[PET-OMat-S (machine-learned potential)] V2Ta5 [R-3m]: K_0 = 180 GPa
[PBEsol] IrTl4S4 [C2/m]: DOS near E_F (about ±0.2 eV) = 0.463 states/eV per atom, Voigt–Reuss–Hill shear modulus = 9.91 GPa, aggregate Young's modulus Y (VRH) = 27.89 GPa, ν_VRH = 0.408, polycrystalline longitudinal elastic wave velocity v_l = 2.599 km/s, v_t (polycrystal) = 1.024 km/s
[LDA+U] Dy2CuGa [P4/mmm], -2.25% uniaxial strain along [001], other dimensions held (remark: not the ground state): total magnetic moment per atom = 2.3 μ_B/atom
[r2SCAN] Pd3PtMg2 [Cmmm], (001) in-plane biaxial strain of +2.25%: V/N = 16 A^3/atom
[HSE06+D3(BJ)] 1T-PtSe2 [P-3m1], +1% uniaxial strain along [11-20], other dimensions held: DOS near E_F (about ±0.2 eV) = 0.066 states/eV per atom
[PET-OMAD-S+D3(BJ) (machine-learned potential)] Y2CBrCl [Cm], R3m order: configurational energy (P1 ordering taken as zero) = 0.299 meV per atom
[HSEsol] CoRu7Nb2 [P3m1]: computed band gap E_g = 0.0 eV
[PBEsol] SnS2 [Fd-3m], at 3 GPa: V/N = 22 A^3/atom